vdW-DF gives the (110) surface of Fe5Pt4Pd (space group P2/m) (9.2 Å film) a D(E) averaged from about 0.2 eV below to about 0.2 eV above E_F of 0.899 states/eV per atom, a spin polarization near E_F of -51.65 % and a largest single-site spin moment (m_max) of 3.148 μ_B.

r2SCAN+rVV10 gives the (10-10) facet of Sc3FeGa3Sn2 (space group P-62m) (12.0 Å thick film) a D(E) averaged from about 0.2 eV below to about 0.2 eV above E_F of 0.489 states/eV per atom.

r2SCAN+D3(BJ)-ATM predicts that the (11-20) facet of SrAuBi (space group P-6m2) (14.3 Å thick film) has a D(E) averaged from about 0.2 eV below to about 0.2 eV above E_F of 0.286 states/eV per atom.

r²SCAN predicts that the (11-20) facet of LuAgSn (space group P63mc) (9.2 Å thick film) has a D(E) averaged from about 0.2 eV below to about 0.2 eV above E_F of 0.183 states/eV per atom.

LDA gives Nb2Co2In (space group P4/mbm) a D(E) averaged from about 0.2 eV below to about 0.2 eV above E_F of 0.747 states/eV per atom.

GGA-PBEsol predicts that ZrCoZn (space group P-62m) has a D(E) averaged from about 0.2 eV below to about 0.2 eV above E_F of 0.896 states/eV per atom, a Voigt–Reuss–Hill shear modulus of 39.91 GPa, a Young's modulus E in the Hill approximation of 110.1 GPa, an elastic stiffness c11 of 195.0 GPa, an elastic stiffness c12 of 131.2 GPa and an elastic stiffness c13 of 139.9 GPa.

r2SCAN+SOC predicts that the (001) facet of V11Ru (space group Immm) (12.5 Å thick film) has a D(E) averaged from about 0.2 eV below to about 0.2 eV above E_F of 1.259 states/eV per atom.

LDA gives the (100) facet of MgHfBi (space group P4/nmm) (8.7 Å thick film) a D(E) averaged from about 0.2 eV below to about 0.2 eV above E_F of 0.394 states/eV per atom.

GGA-PBEsol predicts that a slab cut parallel to the (11-20) plane of Ca2LaAg2Ge2 (≈11-Å-thick layer, indices in the ordered crystal's lattice basis) has a D(E) averaged from about 0.2 eV below to about 0.2 eV above E_F of 0.498 states/eV per atom.

HSE gives the (0001) facet of 9R lithium (14.9 Å thick film) a D(E) averaged from about 0.2 eV below to about 0.2 eV above E_F of 0.429 states/eV per atom.

GGA-PBEsol predicts that the (010) facet of Y3RhPd2In2Sn (space group Amm2) (19.7 Å thick film) (remark: doubtful) has a D(E) averaged from about 0.2 eV below to about 0.2 eV above E_F of 0.692 states/eV per atom.

r²SCAN predicts that CaRuCuSi2 (space group I-4m2) has a D(E) averaged from about 0.2 eV below to about 0.2 eV above E_F of 0.521 states/eV per atom.

HSE predicts that Sr2AgAl (space group P21/m) has a D(E) averaged from about 0.2 eV below to about 0.2 eV above E_F of 0.478 states/eV per atom.

rev-vdW-DF2 predicts that Zr4VN4 (space group I4/m) has a D(E) averaged from about 0.2 eV below to about 0.2 eV above E_F of 0.415 states/eV per atom.

WC predicts that the (100) facet of ZrTiGeSi3 (space group C2) (4.3 Å thick film) has a D(E) averaged from about 0.2 eV below to about 0.2 eV above E_F of 0.452 states/eV per atom.

r2SCAN+SOC gives the (11-20) facet of Zr3N2 (space group R3m) (8.0 Å thick film) a D(E) averaged from about 0.2 eV below to about 0.2 eV above E_F of 0.662 states/eV per atom.

HSE gives the (001) facet of Mg5TiIr6 (space group Immm) (6.5 Å thick film) a D(E) averaged from about 0.2 eV below to about 0.2 eV above E_F of 0.512 states/eV per atom.

r²SCAN predicts that the (100) facet of Nb2WTiO8 (space group Cmmm) (3.4 Å thick film) (remark: doubtful) has a D(E) averaged from about 0.2 eV below to about 0.2 eV above E_F of 0.506 states/eV per atom.

LDA gives the (11-20) surface of 1T-PdSe2 (space group P-3m1) (9.4 Å film) a D(E) averaged from about 0.2 eV below to about 0.2 eV above E_F of 0.254 states/eV per atom.

r2SCAN+D3(BJ)-ATM+SOC gives the (100) facet of Au2Cu2SnSb (space group I4mm) (6.2 Å thick film) (remark: doubtful) a D(E) averaged from about 0.2 eV below to about 0.2 eV above E_F of 0.358 states/eV per atom.

r2SCAN+SOC predicts that the (100) facet of Ir3RhIn4 (space group I4/mmm) (11.4 Å thick film) has a D(E) averaged from about 0.2 eV below to about 0.2 eV above E_F of 0.410 states/eV per atom.

r²SCAN gives the (001) surface of LaNiGe2 (space group Cmcm) (6.3 Å film) a D(E) averaged from about 0.2 eV below to about 0.2 eV above E_F of 0.779 states/eV per atom.

GGA-PBEsol predicts that the (010) surface of SrPtCuAl5 (space group Imm2) (7.3 Å film) (remark: doubtful) has a D(E) averaged from about 0.2 eV below to about 0.2 eV above E_F of 0.584 states/eV per atom.

r2SCAN+SOC gives WTi2VC4 (space group R3m) a D(E) averaged from about 0.2 eV below to about 0.2 eV above E_F of 0.410 states/eV per atom.

MGGAC gives the (10-10) facet of Pt3B2 (space group R-3c) (5.1 Å thick film) (remark: doubtful) a D(E) averaged from about 0.2 eV below to about 0.2 eV above E_F of 0.293 states/eV per atom.

GGA-PBEsol predicts that the (10-10) surface of CoNi2Zn (space group R-3m) (3.6 Å film) has a D(E) averaged from about 0.2 eV below to about 0.2 eV above E_F of 1.156 states/eV per atom, a spin polarization near E_F of -59.11 % and a largest single-site spin moment (m_max) of 1.988 μ_B.

HSE predicts that the (110) facet of Pd4NiIn5 (space group P4/mmm) (9.1 Å thick film) has a D(E) averaged from about 0.2 eV below to about 0.2 eV above E_F of 0.304 states/eV per atom.

r2SCAN+rVV10 gives the (101) facet of Hf4FeSi (space group P4/mcc) (8.2 Å thick film) a D(E) averaged from about 0.2 eV below to about 0.2 eV above E_F of 0.961 states/eV per atom.

r²SCAN gives the (10-10) facet of Pd2Au3CuSn6 (space group P-3m1) (7.2 Å thick film) a D(E) averaged from about 0.2 eV below to about 0.2 eV above E_F of 0.475 states/eV per atom.

vdW-DF2 gives the (0001) facet of Fe7Co2 (space group P-3m1) (21.8 Å thick film) a D(E) averaged from about 0.2 eV below to about 0.2 eV above E_F of 0.588 states/eV per atom, a spin polarization near E_F of -44.91 % and a largest single-site spin moment (m_max) of 2.987 μ_B.

HSE gives the (100) facet of V3W3Mo (space group P-1) (9.2 Å thick film) a D(E) averaged from about 0.2 eV below to about 0.2 eV above E_F of 0.559 states/eV per atom.

HSE predicts that the (110) facet of Sr2Zn3 (space group Cmce) (9.9 Å thick film) has a D(E) averaged from about 0.2 eV below to about 0.2 eV above E_F of 0.452 states/eV per atom.